Computed values

YAlSe$_{3}$ (Ama2, #40)
functional: HSE06
theoretical monolayer bandgap E$_{g}$: 2.77 eV

Y$_{3}$AlO$_{6}$ (Cmc2$_{1}$, #36), Cl on the O site, on the 4a site, fractional coordinates 0, 0.45, 0.71
functional: HSE06
remark: further charges may be stable
charge-state transition level (+1/-1) referenced to the VBM: 5.16 eV
charge-state transition level (+1/-1) under the CBM: 0.92 eV

NaFeF$_{3}$ (Cmcm, #63), (130) surface, NaF termination above 2 F, from the bulk band edges
functional: HSE06
ionization potential (IP): 4.41 eV

As2Se2S (C2/m), (001) surface, ending in As over Se
functional: r2SCAN+rVV10
γ$_{surf}$: 0.26 J/m²

AlB2-type ZrB2 (P6/mmm), (10-11) surface, ending in B over Zr
functional: r2SCAN
γ$_{surf}$: 2.94 J/m²

Hf$_{2}$ON$_{2}$ (I4/mmm, #139), vacant O site, at the allowed chemical potentials that minimize its formation energy
functional: r2SCAN with HSE06 band edges
remark: further charges may be stable
formation energy E$_{f}$ of the defect with charge +2 for a Fermi level at the top of the valence band: 1.24 eV
formation energy E$_{f}$ of the defect with charge +1 for a Fermi level at the top of the valence band: 0.76 eV
formation energy E$_{f}$ of the defect with charge 0 for a Fermi level at the top of the valence band: 2.36 eV

Sr$_{3}$Ga$_{3}$SbSi$_{2}$O$_{14}$ (P321, #150)
functional: r2SCAN
mean atomic volume: 13.2 Å³/atom

Li$_{2}$PdO$_{2}$ (Immm, #71), Li self-interstitial
functional: r2SCAN with HSE06 band edges
remark: further charges may be stable
charge-state transition level (+1/0) referenced to the VBM: 2.16 eV
charge-state transition level (+1/0) under the CBM: 1.04 eV